First-principles data

Formula	Case	Method	Remark	O 1s core-electron binding energy (CEBE) from the adsorbate-free substrate's vacuum level on a scale anchored to one measured line [eV]	O 1s BE shift from the substrate signal [eV]	Initial-state O 1s chemical shift referenced to the substrate signal [eV]	Relaxation contribution to the O 1s chemical shift with respect to the substrate peak [eV]
α-cristobalite SiO2(101) with 4.9 Q³ silanols/nm²	O atom (in Cl3GaHHfO2; bonded to H and Ga; accepting an H bond from O) of the adsorbed product of the step Ga-O-H* + HfCl4 → Ga-O-HfCl3* + HCl (earlier: GaMe3 binds at O-H and loses Me as CH4, then H2O replaces the grafted group's Me with OH, releasing CH4 (twice)), coverage 0.61 per nm²	r2SCAN ΔSCF on r2SCAN+rVV10 geometries	its lab check passed, but had no case like this; the product may have lower forms	537.86	-0.11	-0.28	0.17